Task: estimate the r2SCAN+SOC result for hole transport in HgSnS (P3m1, no. 156) (remark: The undoped crystal's own electrons and holes change the coefficient by 10 μV/K or more up to 10¹⁹ per cm³ at 600 K and up to 10¹⁹ at 900 K, and the second set's often at heavier doping and lower temperature too. Those values, of which some even have their sign reversed, hang on the gap, and on giving electrons and holes the same relaxation time. r2SCAN usually makes a gap too narrow. HSE06 gives these bands a gap of 0.62 eV).
Answer: thermoelectric power (TEP) at 300 K with doping of 1e+18 per cubic centimetre 524 μV K⁻¹, thermoelectric power (TEP) at 300 K with doping of 1e+19 per cubic centimetre 326 μV K⁻¹, thermoelectric power (TEP) at 300 K with doping of 1e+20 per cubic centimetre 137 μV K⁻¹ and thermoelectric power (TEP) at 300 K with doping of 1e+21 per cubic centimetre 28 μV K⁻¹

Q: What does HSE06+SOC give for conduction-band electrons in sodium pyrosulphate (P-1, no. 2)?
A: The thermoelectric power (TEP) at 300 K with doping of 1e+18 per cubic centimetre is -417 μV K⁻¹, the thermoelectric power (TEP) at 300 K with doping of 1e+19 per cubic centimetre is -225 μV K⁻¹ and the thermoelectric power (TEP) at 300 K with doping of 1e+20 per cubic centimetre is -75 μV K⁻¹.

Q: What does r2SCAN+SOC give for electrons in Ba3Ta2S8 (P2/m) (remark: The undoped crystal's own electrons and holes change the coefficient by 10 μV/K or more up to 10¹⁸ per cm³ at 900 K, and the second set's often at heavier doping and lower temperature too. Those values hang on the gap, and on giving electrons and holes the same relaxation time. r2SCAN usually makes a gap too narrow. HSE06 gives these bands a gap of 1.36 eV)?
A: The thermoelectric power (TEP) at 300 K with doping of 1e+18 per cubic centimetre is -409 μV K⁻¹, the thermoelectric power (TEP) at 300 K with doping of 1e+19 per cubic centimetre is -219 μV K⁻¹, the thermoelectric power (TEP) at 300 K with doping of 1e+20 per cubic centimetre is -77 μV K⁻¹ and the thermoelectric power (TEP) at 300 K with doping of 1e+21 per cubic centimetre is -13 μV K⁻¹.

Task: estimate the HSE06+SOC result for hole transport in K2SnO2 (P2_12_12_1, no. 19).
Answer: thermoelectric power (TEP) at 300 K with doping of 1e+18 per cubic centimetre 567 μV K⁻¹, thermoelectric power (TEP) at 300 K with doping of 1e+19 per cubic centimetre 370 μV K⁻¹, thermoelectric power (TEP) at 300 K with doping of 1e+20 per cubic centimetre 184 μV K⁻¹ and thermoelectric power (TEP) at 300 K with doping of 1e+21 per cubic centimetre 55 μV K⁻¹

Task: estimate the HSE06+SOC result for hole transport in Ag2GeS3 (Cc, no. 9).
Answer: thermoelectric power (TEP) at 300 K with doping of 1e+18 per cubic centimetre 605 μV K⁻¹, thermoelectric power (TEP) at 300 K with doping of 1e+19 per cubic centimetre 409 μV K⁻¹, thermoelectric power (TEP) at 300 K with doping of 1e+20 per cubic centimetre 231 μV K⁻¹ and thermoelectric power (TEP) at 300 K with doping of 1e+21 per cubic centimetre 83 μV K⁻¹

Q: What does HSE06+SOC give for hole transport in Cu2Al2TeSe3 (C2, no. 5)?
A: The thermoelectric power (TEP) at 300 K with doping of 1e+18 per cubic centimetre is 466 μV K⁻¹, the thermoelectric power (TEP) at 300 K with doping of 1e+19 per cubic centimetre is 280 μV K⁻¹, the thermoelectric power (TEP) at 300 K with doping of 1e+20 per cubic centimetre is 144 μV K⁻¹ and the thermoelectric power (TEP) at 300 K with doping of 1e+21 per cubic centimetre is 64 μV K⁻¹.

Task: estimate the r2SCAN+SOC result for conduction-band electrons in Ba3Lu4O9 (R32, no. 155).
Answer: thermoelectric power (TEP) at 300 K with doping of 1e+18 per cubic centimetre -606 μV K⁻¹, thermoelectric power (TEP) at 300 K with doping of 1e+19 per cubic centimetre -413 μV K⁻¹, thermoelectric power (TEP) at 300 K with doping of 1e+20 per cubic centimetre -251 μV K⁻¹ and thermoelectric power (TEP) at 300 K with doping of 1e+21 per cubic centimetre -116 μV K⁻¹

Q: What does HSE06+SOC give for conduction-band electrons in magnesium disulfate (P-1, no. 2)?
A: The thermoelectric power (TEP) at 300 K with doping of 1e+18 per cubic centimetre is -427 μV K⁻¹, the thermoelectric power (TEP) at 300 K with doping of 1e+19 per cubic centimetre is -235 μV K⁻¹ and the thermoelectric power (TEP) at 300 K with doping of 1e+20 per cubic centimetre is -80 μV K⁻¹.

Task: estimate the r2SCAN+SOC result for electrons in BaTiTeO6 (P312).
Answer: thermoelectric power (TEP) at 300 K with doping of 1e+18 per cubic centimetre -511 μV K⁻¹, thermoelectric power (TEP) at 300 K with doping of 1e+19 per cubic centimetre -316 μV K⁻¹, thermoelectric power (TEP) at 300 K with doping of 1e+20 per cubic centimetre -142 μV K⁻¹ and thermoelectric power (TEP) at 300 K with doping of 1e+21 per cubic centimetre -37 μV K⁻¹

Task: estimate the HSE06+SOC result for conduction-band electrons in Wadsley–Roth Nb9VO25.
Answer: thermoelectric power (TEP) at 300 K with doping of 1e+18 per cubic centimetre -583 μV K⁻¹, thermoelectric power (TEP) at 300 K with doping of 1e+19 per cubic centimetre -385 μV K⁻¹, thermoelectric power (TEP) at 300 K with doping of 1e+20 per cubic centimetre -183 μV K⁻¹ and thermoelectric power (TEP) at 300 K with doping of 1e+21 per cubic centimetre -26 μV K⁻¹

Q: What does HSE06+SOC give for conduction-band electrons in Ge2AsS2 (C2/m, no. 12)?
A: The thermoelectric power (TEP) at 300 K with doping of 1e+18 per cubic centimetre is 5 μV K⁻¹, the thermoelectric power (TEP) at 300 K with doping of 1e+19 per cubic centimetre is 5 μV K⁻¹, the thermoelectric power (TEP) at 300 K with doping of 1e+20 per cubic centimetre is 5 μV K⁻¹ and the thermoelectric power (TEP) at 300 K with doping of 1e+21 per cubic centimetre is 8 μV K⁻¹.

Q: What does HSE06+SOC give for hole transport in Sr3AlAs3 (Cmce, no. 64)?
A: The thermoelectric power (TEP) at 300 K with doping of 1e+18 per cubic centimetre is 516 μV K⁻¹, the thermoelectric power (TEP) at 300 K with doping of 1e+19 per cubic centimetre is 323 μV K⁻¹, the thermoelectric power (TEP) at 300 K with doping of 1e+20 per cubic centimetre is 155 μV K⁻¹ and the thermoelectric power (TEP) at 300 K with doping of 1e+21 per cubic centimetre is 50 μV K⁻¹.